Computed values

trigonal Mn4Sb2AsP (P-3m1, #164) | SevenNet-0 (machine-learned potential) | bulk modulus B0 76 GPa
SnCl2F (I4/mmm), at 2 GPa | DFT (r2SCAN) | calculated VBM–CBM gap 1.27 eV
triclinic Sc2Si4O11 (P-1, #2), under uniaxial strain of +1.6% in the [100] direction | GW (G0W0@HSE06) | calculated Eg^dir 7.724 eV
ZrSe3, 2D sheet, under an in-plane biaxial strain of +2.4% | DFT (PBEsol) | calculated VBM–CBM gap 0.58 eV
hexagonal PuGe2 (P6/mmm, #191) | HISS (remark: not the ground state) | DOS within ~0.2 eV of EF 0.448 states/eV per atom | spin polarization around the Fermi energy -3.36 % | largest atomic spin magnetic moment 4.901 Bohr magnetons
Ca2AgHgAs2 (P-6m2) | DFT (PBEsol) | DOS within ~0.2 eV of EF 0.246 states/eV per atom
tetragonal Sr3Ga (P4/mmm, #123) | PET-OMat-S (machine-learned potential) | average volume per atom 42.0 Å³/atom
trigonal BaFeSbO6 (P312, #149), FM spin arrangement | hybrid DFT (HSE06) | magnetization M 0.33 Bohr magnetons per atom
trigonal HfW2Se8 (P-3m1, #164) | HSE06+D3(BJ) | calculated Eg^dir 0.911 eV | hole eff. mass (directional harmonic avg.) 0.489 m_e
tetragonal PbMg4Se2Te3 (I-4m2, #119) | DFT (PBEsol) | CBM effective mass 0.73 m_e
Al2Ge3 (Fmmm) | HSE12s | average volume per atom 17.7 Å³/atom
Sn3VSe3Te5 (P3m1) | BEEF-vdW | magnetization M 0.15 Bohr magnetons per atom
rhombohedral Fe3N2 (R-3c, #167) | DFT (r2SCAN) | lowest zone-centre optic mode frequency (negative when imaginary) 158.4 cm^-1
CaZr2Pt3 (P4/mmm) | vdW-DF2 | calculated VBM–CBM gap 0.00 eV
hexagonal Nb4VC3 (P6_3/mmc, #194) | DFT (r2SCAN) | density 7.335 g/cm3 | average nearest-neighbor distance 2.287 Å | unit-cell parameter a 3.137 Å | unit-cell edge length c 24.37 Å | average distance from the V site to its 12 nearest neighbors 3.013 Å
monoclinic Fe2Pt3Pd2 (C2/m, #12) | hybrid DFT (HSE06) | magnetization M 1.19 Bohr magnetons per atom
rhombohedral Rb4CsH5 (R-3m, #166) | DFT (PBEsol) | E_form -0.19 eV/atom
tetragonal NpNi2Si2 (I4/mmm, #139), +2.25% isotropic strain within the (110) plane | DFT (PBEsol) | unit-cell parameter a 3.871 Å | average nearest-neighbor distance 2.428 Å | largest Si–ligand distance in the first coordination shell 2.429 Å | strain along the (110) plane normal -2.138 %; vs expt.: unstrained NpNi2Si2 (ThCr2Si2 type, I4/mmm): a = 3.935, c = 9.466 Å
monoclinic Ti4Al2Sn5Ge (Cm, #8) | AM05 (remark: doubtful: it includes the strain energy of another functional's geometry) | E_form -0.33 eV/atom
Gd4SnPTe2 (P2/m) | DFT (PBEsol) | average distance from the Gd site to its 6 nearest neighbors 3.027 Å
cubic BaPt4Ag (F-43m, #216) | PBEsol+SOC | calculated VBM–CBM gap 0.00 eV
cubic BaTlO3 (Pm-3m, #221) | SCAN | DOS within ~0.2 eV of EF 0.260 states/eV per atom
InAl4P4Sb (R3m), +3% biaxial strain in the (0001) plane | hybrid DFT (HSE06) | unit-cell parameter a 4.144 Å | unit-cell edge length c 48.64 Å | density 3.226 g/cm3 | average nearest-neighbor distance 2.407 Å | shortest Sb–neighbor distance in the first coordination shell 2.597 Å | largest Sb–ligand distance in the first coordination shell 2.807 Å
Li2MgHgN2 (R3m) | DFT (r2SCAN) | E_form -0.26 eV/atom